Computed values

TaS2, nanosheet
functional: LDA (VWN)
density of states within about 0.2 eV of the Fermi level: 0.752 states/eV per atom

NbS2, sheet
functional: DFT-PBE
density of states within about 0.2 eV of the Fermi level: 0.850 states/eV per atom

HfSTe, sheet, two layers, turned 180°, Te over Hf
functional: DFT (LDA)
density of states within about 0.2 eV of the Fermi level: 0.260 states/eV per atom
binding energy of the two layers: 0.169 J/m²

ZrTe2, nanosheet, bilayer, parallel stacking, Te over Te
functional: DFT-PBE
density of states within about 0.2 eV of the Fermi level: 0.316 states/eV per atom

CoO2, nanosheet, parallel bilayer, O-on-Co stacking
functional: DFT (LDA)
density of states within about 0.2 eV of the Fermi level: 0.876 states/eV per atom
spin polarisation near the Fermi level: -51.83 %
largest spin moment on one atom: 0.622 μB

HfSeTe, sheet, two layers, turned 180°, Te over Te
functional: PBE+D3(BJ)
density of states within about 0.2 eV of the Fermi level: 0.224 states/eV per atom
binding energy of the two layers: 0.416 J/m²